Simulation summary

t-phase ZrO2 (P42/nmc) with 12.5% Ho (cation-site basis) and 3.12% compensating O vacancies (O-site basis), fully relaxed Zr28Ho4O62 supercell, one special quasi-random structure by LDA (remark: the same calculation in r2SCAN+rVV10 missed its lab check) → mean static permittivity (at fixed strain) 32.4, lowest principal static permittivity (at fixed strain) 26.8, middle principal static permittivity (at fixed strain) 34.4, highest principal static permittivity (at fixed strain) 36.0
m-ZrO2 in P21/c co-substituted on the anion sublattice by N (3.12%) and Cl (3.12%), Zr32O60N2Cl2 cell at its equilibrium lattice parameters by LDA → mean static permittivity (at fixed strain) 20.0, lowest principal static permittivity (at fixed strain) 16.6, middle principal static permittivity (at fixed strain) 20.8, highest principal static permittivity (at fixed strain) 22.6